DFT results

Q: What does r2SCAN+rVV10 give for the band of the rock of SiH3 bonded to Si (2 modes per cell) at the reacting site after the step SiH4(g) → SiH3* + H* (at an adatom and the nearest rest atom (bare Si and bare Si)) on clean Si(111)-2×2 with adatoms (1.5 nm² cell) (remark: not checked against measurements; this method's intensities are noisy on Si and Ge, and weak ones by twofold or more; the product may have lower forms)?
A: The infrared intensity (per cell, field normal to the surface) is 0.5 km/mol.